PBE0@PBE predicts that a nanosheet of zirconium diselenide (-1.2% uniaxial strain along a shortest lattice vector) has an electron affinity (EA) of 4.44 eV.
PBE gives a nanosheet of BiSbSTe$_2$ (remark: doubtful) an electron affinity (EA) of 5.01 eV.